Crystal & System & Method & Density of states within about 0.2 eV of the Fermi level [states/eV per atom] \\
\hline
rutile-type tungsten dioxide(100) slab & 12.3 Å film & LDA & 0.325 \\